Computed values

* non-crystalline InGaZnO$_4$, O atom (bonded to 2 In, 1 Ga and 1 Zn; 2.53 Å from the defect) at interstitial H (charge -1; as H on metal; nearest metals Ga at 1.6 Å, Zn at 2.0 Å, Ga at 2.8 Å, In at 3.0 Å and Ga at 3.3 Å): DFT-r2SCAN (remark: not checked against measurements; a learned potential made the glass; usually not the lowest form at this charge; includes a lasting rearrangement of the glass; without the cell's charged background, about 0.2 eV higher per unit of positive charge; with the core hole its sign may differ) O 1s binding energy shift in the initial-state approximation, relative to the O mean in the pristine film 0.10 eV, ΔE$_B$(O 1s, initial state) with respect to the same site in the defect-free cell -0.20 eV